First-principles data

With LDA, we obtain for a nanosheet of PdPtSe₂S₂ (P1̄, triclinic) (1-layer slab) an electron affinity (EA) of 4.36 eV.
With vdW-DF-C09, we obtain for a nanosheet of CrOCl an electron affinity (EA) of 4.79 eV.
With r2SCAN, we obtain for a (112̄0) slab of InGa₂PAs₂ (P3m1, trigonal) (film 10.3 angstroms in thickness) an electron affinity (EA) of 4.05 eV.
Calculations on a (101̄0) slab of KSnAs (potassium tin arsenide) (P6₃mc, hexagonal) (film 3.6 angstroms in thickness) with rev-vdW-DF2 yield an electron affinity (EA) of 3.72 eV.
With r2SCAN+rVV10, we obtain for a nanosheet of BiSbSe₂Te (R3m, rhombohedral) (2L) (remark: doubtful) an electron affinity (EA) of 4.75 eV.
Calculations on a sheet of WMo3S8 (Cm) (1 layer) with PBE+D3(BJ) yield an electron affinity (EA) of 4.07 eV.
Calculations on the (11-20) surface of Y2CH2 (P-3m1) (7.3 Å film) with PBEsol yield an electron affinity (EA) of 2.37 eV.
With r2SCAN, we obtain for a (010) slab of AgTlTe (silver thallium telluride) (Pnma, orthorhombic) (film 7.3 angstroms in thickness) an electron affinity (EA) of 3.77 eV.
Calculations on a (010) slab of Mg₃ZnO₄ (magnesium zinc oxide) (C2/m, monoclinic) (film 6.0 angstroms in thickness) with HSE06@PBE yield an electron affinity (EA) of 2.94 eV.
Calculations on a (001) slab of Ba₂SnO₄ (barium tin oxide) (I4/mmm, tetragonal) (film 13.4 angstroms in thickness) with HSE06@PBE yield an electron affinity (EA) of 1.20 eV.
With PBE, we obtain for a neutral Se-on-Ga antisite defect (next to 1 Al, 2 S and 1 Se) in a sheet of AlGa₅Se₃S₃ (supercell size: 36 atoms) (remark: doubtful) an electron affinity (EA) of 5.51 eV.
With LDA, we obtain for a sheet of WMoO6 (Pmn21) (2 layers) an electron affinity (EA) of 7.18 eV.
Calculations on a nanosheet of Bi₂Sb₂SeTe₅ (Pm, monoclinic) (2L) with HSE06@PBE (remark: doubtful) yield an electron affinity (EA) of 4.10 eV.
Calculations on a nanosheet of BN (P6̄m2, hexagonal) (3L) with r2SCAN yield an electron affinity (EA) of 1.00 eV. In experiments on BN (cubic, F-43m), the electron affinity is -0.3 eV.
Calculations on a (101̄0)-oriented slab of CdSe (cadmium selenide) (roughly 11 angstroms thick) with BLYP yield an electron affinity (EA) of 4.27 eV.
With r2SCAN, we obtain for a (110) slab of Sr₂HfSiO₆ (Fm3̄m, cubic) (film 10.9 angstroms in thickness) an electron affinity (EA) of 3.55 eV.
Calculations on a (001)-oriented slab of ZrTiO₄ (zirconium titanium oxide) (approximately 8 Å in thickness, {001}-oriented in the parent tetragonal frame, sulfur in place of the outermost oxygen) with PBE yield an electron affinity (EA) of 5.35 eV.
Calculations on a nanosheet of 2H-WSSe (1-layer slab) with r2SCAN (remark: doubtful) yield an electron affinity (EA) of 4.04 eV.
With LDA, we obtain for a nanosheet of Hf₂ZrS₆ (hafnium zirconium sulfide) (R3̄, rhombohedral) (2L) an electron affinity (EA) of 5.45 eV.
With PBEsol, we obtain for a (112̄0) slab of GaAlNAs (P3m1, trigonal) (film 5.4 angstroms in thickness) an electron affinity (EA) of 4.62 eV.
Calculations on the (11-20) surface of TiO2 (P6222) (12.4 Å film) with HSE06 yield an electron affinity (EA) of 3.57 eV. When TiO2 (rutile, P42/mnm) is measured, the electron affinity is 4 eV (single crystal, derived from Au barrier height, assuming effective mass 9 m0, Au Schottky barrier).
With HSE06, we obtain for the (100) surface of Sn2SSe (Pmn21) (6.2 Å film) an electron affinity (EA) of 4.21 eV.
With HSE06@PBE, we obtain for a (110) slab of cubic double perovskite Ba₂YNbO₆ (film 6.0 angstroms in thickness) an electron affinity (EA) of 2.48 eV.
Calculations on a (010) slab of Mg₄ZnO₅ (magnesium zinc oxide) (Immm, orthorhombic) (film 6.3 angstroms in thickness) with LDA yield an electron affinity (EA) of 2.59 eV.